DFT results

r2SCAN+rVV10 with HSE06 band edges run on HgCdO2(11-1) [C2/m] covered by SrSn(010) [Cmcm] (remark: this method failed a lab check: a barrier's change between two metals on one substrate) finished: electron barrier height = -0.299 eV, hole barrier height = 2.15 eV